DFT results

Compound & Symmetry & System & Theory & Work function [eV] \\
\hline
orthorhombic V$_5$SiC$_2$ & Cmcm, No. 63 & (130) slab & DFT (r2SCAN) & 4.6 \\
tetragonal BaAg$_6$Sn$_2$ & P4/mmm, No. 123 & (102) slab & r2SCAN+rVV10 & 3.9 \\
ZrCu6Si2 & P4/mmm & (112) surface & DFT (r2SCAN) & 4.7 \\
CuPtTe4 & P2/m & (100) surface & r2SCAN+rVV10 & 5.0 \\
cubic Ta$_3$Co & Pm$\bar{3}$n, No. 223 & (210) slab & DFT (r2SCAN) & 4.3 \\
RhH2 & Fm-3m & (111) surface & DFT (r2SCAN) & 5.3 \\
monoclinic Zr$_5$N$_2$ & C2/c, No. 15 & (110) slab & DFT-PBEsol & 3.5 \\
orthorhombic TaV$_3$C$_2$ & Imma, No. 74 & (110) slab & r2SCAN+rVV10 & 4.7 \\
LaMn2Ge2 & I4/mmm & (001) surface & DFT (r2SCAN) & 2.6 \\
orthorhombic Ca$_3$Cu$_4$Sn$_4$ & Immm, No. 71 & (013) slab & DFT (r2SCAN) & 3.1 \\
hexagonal Ti$_4$GeN$_3$ & P6$_3$/mmc, No. 194 & (10$\bar{1}$0) slab & DFT (r2SCAN) & 3.1 \\
beta-brass (CuZn) & - & (211) slab & r2SCAN+rVV10 & 4.5 \\
cubic Ti$_3$Cu$_2$O & P4$_1$32, No. 213 & (210) slab & DFT-PBEsol & 3.6 \\
rhombohedral Ta$_2$Nb$_3$Mo$_2$ & R$\bar{3}$m, No. 166 & (20$\bar{2}$5) slab & DFT (r2SCAN) & 3.9 \\
trigonal SnTe$_5$ & P$\bar{3}$m1, No. 164 & (10$\bar{1}$0) slab & r2SCAN+rVV10 & 4.6 \\
monoclinic Mg$_2$RhSi$_2$ & C2/m, No. 12 & (20$\bar{1}$) slab & DFT (r2SCAN) & 3.4 \\
Ti10GeSb6 & P-31m & (21-30) surface & DFT (r2SCAN) & 4.3 \\
cubic TaZn$_3$ & Pm$\bar{3}$m, No. 221 & (221) slab & DFT (r2SCAN) & 4.2 \\
cubic TaOs$_3$ & Pm$\bar{3}$m, No. 221 & (111) slab & DFT (r2SCAN) & 5.0 \\
monoclinic Mg$_2$IrGe$_2$ & C2/m, No. 12 & (20$\bar{1}$) slab & DFT (r2SCAN) & 3.6 \\
Pr3TlN & Pm-3m & (210) surface & DFT (r2SCAN) & 2.8 \\
MgPtIn & Pnma & (101) surface & DFT (r2SCAN) & 4.0 \\
tetragonal Hf$_2$Be$_2$Ga & P4/mbm, No. 127 & (201) slab & DFT (r2SCAN) & 4.1 \\
trigonal Tm$_3$N$_2$ & P$\bar{3}$m1, No. 164 & (0001) slab & r2SCAN+D4 & 4.2 \\
cubic Y$_3$BBr$_3$ & I4$_1$32, No. 214 & (110) slab & DFT (r2SCAN) & 2.8 \\
monoclinic Hf$_5$ZrN$_4$ & C2/m, No. 12 & (11$\bar{2}$) slab & r2SCAN+rVV10 & 3.3 \\
monoclinic ZrNi$_3$Ge$_2$ & C2/m, No. 12 & (11$\bar{3}$) slab, no spin & r2SCAN+rVV10 & 4.7 \\
hexagonal ScNi$_3$Ge$_2$ & P6$_3$/mmc, No. 194 & (10$\bar{1}$4) slab, no spin & DFT (r2SCAN) & 4.4 \\
monoclinic Hf$_4$N$_5$ & C2/m, No. 12 & (31$\bar{2}$) slab & DFT (r2SCAN) & 2.5 \\
CaTl2P2 & P63/mmc & (10-10) surface & DFT (r2SCAN) & 4.0 \\
monoclinic Nd$_5$Ta$_2$O$_{12}$ & C2/m, No. 12 & (11$\bar{1}$) slab & DFT (r2SCAN) & 2.5 \\
monoclinic Ge$_3$SbTe$_6$ & P2$_1$/m, No. 11 & (10$\bar{2}$) slab & r2SCAN+rVV10 & 4.6 \\